We ran r2SCAN+rVV10 on a surface Si atom (bonded to O and 2 C, and to O of the adsorbate; 1.3 Å below the adsorbate-free surface's top heavy atom) beside reacted acetone (turned into C4H9O (with CH3 from the slab, on Si)) on α-cristobalite SiO2(101) with OSiMe3 and OH coverages of 2.4 and 2.4 nm⁻² (coverage 0.61 per nm²) (remark: one of several forms of this termination; other products may be lower) and found that its silicon–oxygen bond length is 1.67 Å, its smallest bonded Si–C distance is 1.85 Å, its longest Si–C bond length is 1.86 Å and its bond length between surface Si and adsorbate O is 1.63 Å.